Pd3ZnB in Cmmm, no. 65; DFT-r2SCAN; reflectivity at 450 nm 50 %; reflectivity at 550 nm 56 %; reflectivity at 633 nm 54 %; reflectivity at 650 nm 54 %
TiTaNbPd in F-43m, no. 216; DFT-r2SCAN; reflectivity at 450 nm 65 %; reflectivity at 550 nm 73 %; reflectivity at 633 nm 62 %; reflectivity at 650 nm 62 %
ScCo2Al in Pmma; DFT-r2SCAN; reflectivity at 450 nm 55 %; reflectivity at 550 nm 57 %; reflectivity at 633 nm 56 %; reflectivity at 650 nm 56 %
La5RuPt2 in C2/m, no. 12; DFT-r2SCAN; reflectivity at 450 nm 46 %; reflectivity at 550 nm 50 %; reflectivity at 633 nm 55 %; reflectivity at 650 nm 56 %
HoRu2Ge2 in I4/mmm, no. 139; DFT-r2SCAN; reflectivity at 450 nm 41 %; reflectivity at 550 nm 44 %; reflectivity at 633 nm 47 %; reflectivity at 650 nm 47 %
Zr3Pd4Zn4 in Immm, no. 71; DFT-r2SCAN; reflectivity at 450 nm 50 %; reflectivity at 550 nm 60 %; reflectivity at 633 nm 61 %; reflectivity at 650 nm 62 %
ScNi5In7 in Imm2, no. 44; DFT-r2SCAN; reflectivity at 450 nm 53 %; reflectivity at 550 nm 53 %; reflectivity at 633 nm 50 %; reflectivity at 650 nm 51 %
VFeRuIr in Pmmm, no. 47; DFT-r2SCAN; reflectivity at 450 nm 67 %; reflectivity at 550 nm 65 %; reflectivity at 633 nm 64 %; reflectivity at 650 nm 64 %